| Compound | Space group | System | Functional | Remark | Specific surface energy [J m⁻²] |
|---|---|---|---|---|---|
| CrP<sub>2</sub> (chromium diphosphide) | C2/m | (100) face, slab thickness = 3.5 Å | PET-MAD-S 1.6 (machine-learned potential) | - | 1.37 |
| RuB | Immm | (010) surface, 4.9 Å film | hybrid DFT (HSE06) | doubtful: it includes the strain energy of another functional's geometry | 3.46 |
| Ti<sub>4</sub>SbN<sub>2</sub>S | P-6m2 | (11-20) face, slab thickness = 6.4 Å | DFT (PBEsol) | - | 1.75 |
| Nb<sub>3</sub>Al<sub>2</sub>C | P4<sub>1</sub>32 | (001) face, slab thickness = 7.1 Å | MACE-MPA-0 (machine-learned potential) | - | 2.28 |